DFT results

crystal; case; theory; remark; result
Cl atom transfer from adsorbed SiCl2 to the Si-terminated (112) surface of tetragonal MoSi2, leaving SiCl*; -; harmonic transition-state theory on RPBE//rev-vdW-DF2; -; "lg(k_fwd/s⁻¹) at 200 °C 9.2; lg(k_fwd/s⁻¹) at 300 °C 9.7; lg(k_fwd/s⁻¹) at 400 °C 10.2; log10 of the reactive uptake coefficient per gas-surface collision at T = 300 °C 0.0"
the reaction NH2* → NH* + H* on Ni-terminated δ-Ni2Si(100) (axes b < a < c); -; harmonic transition-state theory on optB88-vdW//rev-vdW-DF2; the same calculation in rev-vdW-DF2 missed its lab check on barriers; "lg(k_fwd/s⁻¹) at 200 °C -2.0; lg(k_fwd/s⁻¹) at 300 °C 0.7; lg(k_fwd/s⁻¹) at 400 °C 2.5; log10 of the reverse rate constant in s⁻¹ at 300 °C, per site at unit coverages 4.9"
elementary step Hf(NH3)Cl2* → HfCl2* + NH3* on HfN(100) with mixed Hf/N termination; -; harmonic transition-state theory on RPBE//rev-vdW-DF2; the program warned about an electronic state; "lg(k_fwd/s⁻¹) at 200 °C 3.8; lg(k_fwd/s⁻¹) at 300 °C 5.4; lg(k_fwd/s⁻¹) at 400 °C 6.5; log10 of the reverse rate constant in s⁻¹ at 300 °C, per site at unit coverages 6.5"
reaction between adsorbed cyclopentadienyl and an adsorbed oxygen atom on molybdenum (110) giving cyclo[CCHCHCHCH] and OH (both adsorbed); -; harmonic transition-state theory on r²SCAN+rVV10//rev-vdW-DF2; the same calculation in rev-vdW-DF2 missed its lab check on barriers; "200 °C forward rate constant per site at unit coverages, log10(k/s⁻¹) -2.2; 300 °C forward rate constant per site at unit coverages, log10(k/s⁻¹) 0.4; 400 °C forward rate constant per site at unit coverages, log10(k/s⁻¹) 2.3; log10 of the reverse rate constant in s⁻¹ at 300 °C, per site at unit coverages 7.0"
the reaction SiCl2N(CH3)2* → SiClN(CH3)2* + Cl* on Si-terminated C54-TiSi2(111); -; harmonic transition-state theory on rev-vdW-DF2; this method missed its lab check on barriers; "lg(k_fwd/s⁻¹) at 200 °C 5.9; lg(k_fwd/s⁻¹) at 300 °C 7.0; lg(k_fwd/s⁻¹) at 400 °C 7.8; log10 of the reverse rate constant in s⁻¹ at 300 °C, per site at unit coverages 9.5"
Ir(C2H5)Cl2* + H* → IrCl2* + C2H6* on Ir(111); -; harmonic transition-state theory on optB88-vdW//rev-vdW-DF2; the same calculation in rev-vdW-DF2 missed its lab check on barriers; "200 °C forward rate constant per site at unit coverages, log10(k/s⁻¹) 5.6; 300 °C forward rate constant per site at unit coverages, log10(k/s⁻¹) 6.9; 400 °C forward rate constant per site at unit coverages, log10(k/s⁻¹) 7.8"
reaction RuO(Cp)* → Ru(Cp)* + O* on Ru(10-15); -; harmonic transition-state theory on optB88-vdW//rev-vdW-DF2; the same calculation in rev-vdW-DF2 missed its lab check on barriers; "lg(k_fwd/s⁻¹) at 200 °C 11.6; lg(k_fwd/s⁻¹) at 300 °C 11.8; lg(k_fwd/s⁻¹) at 400 °C 11.9; log10 of the reverse rate constant in s⁻¹ at 300 °C, per site at unit coverages 5.3"
the reaction Rh(CH2CHCH2)(CO)2* → Rh(CH2CHCH2)(CO)* + CO* on Rh(111); -; harmonic transition-state theory on r²SCAN+rVV10//rev-vdW-DF2; "the same calculation in rev-vdW-DF2 missed its lab check on barriers; the slab's lower magnetic state isn't used"; "lg(k_fwd/s⁻¹) at 200 °C 10.8; lg(k_fwd/s⁻¹) at 300 °C 11.3; lg(k_fwd/s⁻¹) at 400 °C 11.6; log10 of the reverse rate constant in s⁻¹ at 300 °C, per site at unit coverages 9.9; log10 of the reactive uptake coefficient per gas-surface collision at T = 300 °C 0.0"
the reaction CHNH* → CNH* + H* on Si-terminated TaSi2(10-12); -; harmonic transition-state theory on r²SCAN+rVV10//rev-vdW-DF2; "the same calculation in rev-vdW-DF2 missed its lab check on barriers; the surface itself rearranges"; "lg(k_fwd/s⁻¹) at 200 °C 1.9; lg(k_fwd/s⁻¹) at 300 °C 4.0; lg(k_fwd/s⁻¹) at 400 °C 5.4; log10 of the reverse rate constant in s⁻¹ at 300 °C, per site at unit coverages 3.4"
dissociation of adsorbed CCCC(C)O into CCCCC* and O* on Al-terminated θ-CuAl2(001); -; harmonic transition-state theory on r²SCAN+rVV10//rev-vdW-DF2; "the same calculation in rev-vdW-DF2 missed its lab check on barriers; the surface itself rearranges"; "lg(k_fwd/s⁻¹) at 200 °C 5.5; lg(k_fwd/s⁻¹) at 300 °C 6.9; lg(k_fwd/s⁻¹) at 400 °C 7.9; log10 of the reverse rate constant in s⁻¹ at 300 °C, per site at unit coverages -7.7"
reaction Ti(CH3CH(CH3)OH)(CH3CH(CH3)O)N* → Ti(CH3CH(CH3)O)N* + CH3CH(CH3)OH* on N/Ti-terminated TiN(100); -; harmonic transition-state theory on optB88-vdW//rev-vdW-DF2; the same calculation in rev-vdW-DF2 missed its lab check on barriers; "lg(k_fwd/s⁻¹) at 200 °C 4.8; lg(k_fwd/s⁻¹) at 300 °C 6.4; lg(k_fwd/s⁻¹) at 400 °C 7.4"
the reaction Ru(acac)3* + H* → Ru(acac)2* + Hacac* on Al-terminated RuAl(100); Hacac: acetylacetone (enol), acac: acetylacetonate; harmonic transition-state theory on r²SCAN+rVV10//rev-vdW-DF2; "the same calculation in rev-vdW-DF2 missed its lab check on barriers; the path may rise further; only an estimate, as no saddle converged"; "200 °C forward rate constant per site at unit coverages, log10(k/s⁻¹) 12.7; 300 °C forward rate constant per site at unit coverages, log10(k/s⁻¹) 12.6; 400 °C forward rate constant per site at unit coverages, log10(k/s⁻¹) 12.6; log10 of the reverse rate constant in s⁻¹ at 300 °C, per site at unit coverages -22.7"
the reaction Ta(CH3O)2(NH3)* → Ta(CH3O)(NH3)* + CH3O* on N-terminated ε-TaN(10-11); -; harmonic transition-state theory on rev-vdW-DF2; this method missed its lab check on barriers; "lg(k_fwd/s⁻¹) at 200 °C 5.2; lg(k_fwd/s⁻¹) at 300 °C 6.7; lg(k_fwd/s⁻¹) at 400 °C 7.7; log10 of the reverse rate constant in s⁻¹ at 300 °C, per site at unit coverages 4.2"
decomposition of CH3O* into HCHO* and H* over Ni/Si-terminated NiSi(010) (lattice constants ordered b < a < c); -; harmonic transition-state theory on RPBE//rev-vdW-DF2; -; "lg(k_fwd/s⁻¹) at 200 °C -1.6; lg(k_fwd/s⁻¹) at 300 °C 0.7; lg(k_fwd/s⁻¹) at 400 °C 2.3; log10 of the reverse rate constant in s⁻¹ at 300 °C, per site at unit coverages 0.1"
Al–ligand bond scission in Al(CH3CH(CH2)CH3)3* giving Al(CH3CH(CH2)CH3)2* + CH3CH(CH2)CH3* on the Al/Ni termination of NiAl(110); -; harmonic transition-state theory on r²SCAN+rVV10//rev-vdW-DF2; the same calculation in rev-vdW-DF2 missed its lab check on barriers; "lg(k_fwd/s⁻¹) at 200 °C 12.0; lg(k_fwd/s⁻¹) at 300 °C 12.1; lg(k_fwd/s⁻¹) at 400 °C 12.1; log10 of the reverse rate constant in s⁻¹ at 300 °C, per site at unit coverages 7.5; log10 of the reactive uptake coefficient per gas-surface collision at T = 300 °C 0.0"
SiI3(ads) → SiI2(ads) + I(ads) on TiSi(210) (Si termination, b < c < a setting); -; harmonic transition-state theory on RPBE//rev-vdW-DF2; "an adsorbate has partly split; further bonds break past the saddle"; "lg(k_fwd/s⁻¹) at 200 °C 11.7; lg(k_fwd/s⁻¹) at 300 °C 11.8; lg(k_fwd/s⁻¹) at 400 °C 11.8"
surface reaction Rh(CH2CHCH2)3(a) → Rh(CH2CHCH2)2(a) + CH2CHCH2(a) on Si-terminated MnP-structured RhSi(011) (axes b < a < c); -; harmonic transition-state theory on r²SCAN+rVV10//rev-vdW-DF2; "the same calculation in rev-vdW-DF2 missed its lab check on barriers; no saddle, and the path may rise further"; "lg(k_fwd/s⁻¹) at 200 °C 9.6; lg(k_fwd/s⁻¹) at 300 °C 10.2; lg(k_fwd/s⁻¹) at 400 °C 10.6; log10 of the reverse rate constant in s⁻¹ at 300 °C, per site at unit coverages -10.6; log10 of the reactive uptake coefficient per gas-surface collision at T = 300 °C 0.0"
dissociation of adsorbed CH3CH(CH)CH3 into adsorbed CH3CH(C)CH3 and H on the Al/Co-terminated CoAl(110) surface; -; harmonic transition-state theory on rev-vdW-DF2; this method missed its lab check on barriers; "lg(k_fwd/s⁻¹) at 200 °C 13.0; lg(k_fwd/s⁻¹) at 300 °C 13.0; lg(k_fwd/s⁻¹) at 400 °C 13.0; log10 of the reverse rate constant in s⁻¹ at 300 °C, per site at unit coverages 5.9"
the reaction AlCl* + H* → Al* + HCl* on Al-terminated Al3Ti(110); -; harmonic transition-state theory on RPBE//rev-vdW-DF2; -; "200 °C forward rate constant per site at unit coverages, log10(k/s⁻¹) -5.9; 300 °C forward rate constant per site at unit coverages, log10(k/s⁻¹) -2.5; 400 °C forward rate constant per site at unit coverages, log10(k/s⁻¹) -0.1; log10 of the reverse rate constant in s⁻¹ at 300 °C, per site at unit coverages 8.5"
the reaction CHCHCCCHCH* → CHCHCCCH* + CH* on Si-terminated IrSi(011) (axes b < a < c); -; harmonic transition-state theory on optB88-vdW//rev-vdW-DF2; the same calculation in rev-vdW-DF2 missed its lab check on barriers; "lg(k_fwd/s⁻¹) at 200 °C -7.8; lg(k_fwd/s⁻¹) at 300 °C -4.1; lg(k_fwd/s⁻¹) at 400 °C -1.6; log10 of the reverse rate constant in s⁻¹ at 300 °C, per site at unit coverages 6.3"
step in which adsorbed Al(CH3)3 and adsorbed RhCl(PF3)2 react to give adsorbed Al(CH3)3Cl and adsorbed Rh(PF3)2 on Al/Rh-terminated RhAl(110); -; harmonic transition-state theory on rev-vdW-DF2; "this method missed its lab check on barriers; only an estimate, as no saddle converged"; "200 °C forward rate constant per site at unit coverages, log10(k/s⁻¹) 9.7; 300 °C forward rate constant per site at unit coverages, log10(k/s⁻¹) 10.0; 400 °C forward rate constant per site at unit coverages, log10(k/s⁻¹) 10.2"
dissociation of adsorbed CHOH into adsorbed CH and OH on the Si-terminated NiSi2(111) surface; -; harmonic transition-state theory on optB88-vdW//rev-vdW-DF2; the same calculation in rev-vdW-DF2 missed its lab check on barriers; "lg(k_fwd/s⁻¹) at 200 °C 6.2; lg(k_fwd/s⁻¹) at 300 °C 7.3; lg(k_fwd/s⁻¹) at 400 °C 8.1; log10 of the reverse rate constant in s⁻¹ at 300 °C, per site at unit coverages -4.9"
the reaction CH2OH* → CHOH* + H* on Si-terminated CoSi2(111); -; harmonic transition-state theory on rev-vdW-DF2; this method missed its lab check on barriers; "lg(k_fwd/s⁻¹) at 200 °C 9.1; lg(k_fwd/s⁻¹) at 300 °C 9.7; lg(k_fwd/s⁻¹) at 400 °C 10.1; log10 of the reverse rate constant in s⁻¹ at 300 °C, per site at unit coverages 9.7"
CHNC(ads) → CH(ads) + CN(ads) on Ni(111); -; harmonic transition-state theory on rev-vdW-DF2; this method missed its lab check on barriers; "lg(k_fwd/s⁻¹) at 200 °C 9.3; lg(k_fwd/s⁻¹) at 300 °C 10.0; lg(k_fwd/s⁻¹) at 400 °C 10.5; log10 of the reverse rate constant in s⁻¹ at 300 °C, per site at unit coverages 3.5"